When Ba2Sr6Au (111) in Fm-3m (21.1 Å thin film) is calculated with WC, the WF is 2.5 eV. When a thin (11-20)-oriented layer of LaAuAs (roughly 9 angstroms thick, using the ordered phase's crystallographic axes, outermost gold atoms replaced by copper) is calculated with r2SCAN, the WF is 3.4 eV. When the (110) surface of Nb8Au in I4/mmm (13.7 Å film) is calculated with LDA, the WF is 4.3 eV. We ran PBEsol on ZrPdAg (110) in I4mm (7.4 Å thin film) and found that its WF is 4.3 eV. When Nb4W3 (010) in Cm (8.0 Å thin film) is calculated with r2SCAN, the WF is 3.8 eV. When Ti6NO2 (11-20) in P-31m (5.1 Å thin film) is calculated with HSE06, the WF is 3.4 eV. We ran HSE06 on the (0001) surface of Pu2TaRh9 in P-3m1 (20.4 Å film) and found that its WF is 3.9 eV. We ran optB88-vdW on MgGa2 (0001) in P6_3/mmc (13.6 Å thin film) and found that its WF is 4.4 eV. When CaY2Ag6 (10-10) in P6/mmm (7.0 Å thin film) is calculated with HSE06, the WF is 3.7 eV. When CrTiSiN (11-20) in R3m (7.2 Å thin film) is calculated with r2SCAN, the WF is 3.6 eV. We ran LDA on TiNbMoCo (100) in Imm2 (11.1 Å thin film) and found that its WF is 4.3 eV. When CuIn4 (001) in P4/nbm (17.3 Å thin film) is calculated with HSE06, the WF is 3.8 eV.